formula & symmetry & method & enthalpy of formation [eV atom⁻¹] \\
\hline
LuCuSSe & C2/m & GGA-PBEsol & -1.3 \\